Compound; Symmetry; System; Functional; Remark; ¹⁷O principal hyperfine coupling constant (smallest in magnitude) [MHz]; Oxygen-17 hyperfine interaction tensor eigenvalue with the middle absolute value [MHz]; Largest-magnitude principal value of the ¹⁷O hyperfine tensor [MHz]; Core-polarisation term of the isotropic ¹⁷O HFCC [MHz]
monoclinic HfO2; P21/c; Rh on Hf's site, charge +2, spin 3/2, about C1 symmetry, nucleus: O with 1 Rh at 1.90 Å and 2 Hf at 2.11 to 2.17 Å, 1.9 Å from the atom with the most spin; HSE06 hybrid DFT; a lower, rearranged state exists; 3.37; 4.89; -21.9; 6.43